1. amorphous InGaZnO_x (In/Ga/Zn molar ratio 1/1/4), Zn atom (bonded to 5 O; 2.43 Å from the defect) at interstitial H (charge +1; as a hydroxyl; nearest metals Zn at 2.4 Å, Zn at 2.4 Å, Zn at 2.4 Å, Zn at 2.6 Å and In at 2.7 Å): r2SCAN (remark: such values missed their lab check; a learned potential made the glass; includes a lasting rearrangement of the glass) nuclear quadrupole coupling constant C_Q of ⁶⁷Zn 22.2 MHz, η (EFG) 0.73
2. amorphous SnO2, reaction Sn-O + HBr → Sn-Br + H-O of one molecule with one Sn-O bond, at one 2.05 Å bond picked as typical, with the attacked Sn bonded to 6 O, and the leaving O to 3 Sn at angles of 102° and 130° to the bond: r²SCAN+rVV10 (remark: barely checked against measurements; a learned potential made the glass; other bonds change too; probably about 0.2 eV too low, to judge by coupled cluster on molecules; the search is unsure in glasses with a metal) reaction barrier measured from the molecule's most stable state beside the bond 0.08 eV